Task: estimate the PBEsol result for TiSiC2 (P-4m2) (-1% biaxial strain in the (110) plane).
Answer: strain normal to the (110) plane 1.368 %

Task: estimate the PBEsol result for zinc telluride (F-43m) ((110) plane strained biaxially by -1%) (remark: doubtful).
Answer: strain normal to the (110) plane 0.902 %